Calculated properties

- KNaSe in F-43m: DFT-LDA B_0 24 GPa
- Ge2NPO in Cc: GGA-PBEsol B_0 48 GPa
- Ga3AsPN in P2_1: PET-OMat-S (machine-learned potential) B_0 88 GPa
- Pd3PtGe2Si2 in Pm: PET-OMat-S (machine-learned potential) B_0 139 GPa
- TiCl4 in P2/c: PET-OMat-S+D3(BJ) (machine-learned potential) B_0 13 GPa
- AgBr in F-43m: r2SCAN+D4 B_0 34 GPa; vs lab value: AgBr (rock salt, Fm-3m): bulk modulus 40.6 GPa (298 K, adiabatic, ultrasonic pulse)
- CdO in Fm-3m: GGA-PBEsol B_0 144 GPa; vs lab value: bulk modulus 148 GPa (monteponite, 298 K, isothermal, K' fixed at 4)
- Ti5Nb2C3N4 in R3m: MACE-MPA-0 (machine-learned potential) B_0 290 GPa
- LaTi3Si4 in Pm: PET-OMAD-S (machine-learned potential) B_0 100 GPa
- ordered Mg0.5Zn1.5Cd3In3 in P1: PET-OMat-S (machine-learned potential) B_0 39 GPa
- Ga2Al2GeO8 in C2/m: GGA-PBEsol B_0 169 GPa
- Al3N2P in P3m1: GGA-PBE B_0 124 GPa
- TaSiC2 in P3m1: PET-OMAD-S (machine-learned potential) B_0 208 GPa
- In4ScAlAs2N4 in P3m1: PET-MAD-S 1.6 (machine-learned potential) B_0 99 GPa
- ordered In0.5GaAl0.5O3 in R3: MACE-MPA-0 (machine-learned potential) B_0 186 GPa
- MnCoFe4O8 in F-43m: SevenNet-0 (machine-learned potential) B_0 95 GPa
- ordered AlAs0.5P0.5 in P2_1/m: GGA-PBEsol B_0 71 GPa
- ordered Cd0.2Hg0.8Se0.8Te0.2 in Imm2: PET-MAD-S 1.6+D3(BJ) (machine-learned potential) B_0 47 GPa
- BiSbSeTe2 in C2/m: PET-OMAD-S+D3(BJ) (machine-learned potential) B_0 45 GPa
- Nb2Mo2Se5S in Pm: PET-OMat-S (machine-learned potential) B_0 59 GPa
- Ta2W2TiC5 in I4/mmm: PET-MAD-S 1.6 (machine-learned potential) B_0 293 GPa
- AgCuAs2Te2 in Pmn21: PET-OMat-S (machine-learned potential) B_0 47 GPa
- ordered LaSc4Al0.5In0.5N6 in C2/m: MACE-MPA-0 (machine-learned potential) B_0 167 GPa
- TaNbTe8 in P422: GGA-PBEsol B_0 39 GPa
- ordered Zn0.5Cd0.5In2O4 in F-43m: GGA-PBEsol B_0 144 GPa
- InVO3 in R32: PET-OMat-S (machine-learned potential) B_0 172 GPa
- HfMoN2 in P-6m2: GGA-PBE B_0 287 GPa
- ordered Cd0.4Zn0.6Se0.4Te0.6 in R3m: MACE-MPA-0 (machine-learned potential) B_0 43 GPa
- InAlPSb in Pm: PET-OMat-S (machine-learned potential) B_0 53 GPa
- TiMoN2 in P-6m2: GGA-PBEsol B_0 331 GPa
- Pt4Tl2Bi3I3 in Cm: PET-MAD-S 1.6+D3(BJ) (machine-learned potential) B_0 29 GPa
- Pd4Ni2Ge3 in Amm2: GGA-PBEsol B_0 185 GPa